DFT results

1. binding of F⁻ to [GeF$_2$(H$_2$O)] in water to give [GeF$_3$]⁻ and H$_2$O: PBE0-D3(BJ)/SMD//B3LYP-D4 with no outer waters (remark: the same calculation in ωB97M-V/SMD missed its lab check; the method's mean absolute error on like measurements is 10.0 log units) log10 of the association constant at 25 °C 19.7